Compound	Space group	System	Method	Result
monoclinic HfS8V2Zr	C2/m	two-dimensional crystal, 2 layers thick	r²SCAN+D3(BJ)	magnetic moment per atom 0.17 μ_B/atom
KCaAs	P4/nmm	(100) surface, 10.1 Å film	HSE03	computed lowest direct band-gap energy E_dir 1.486 eV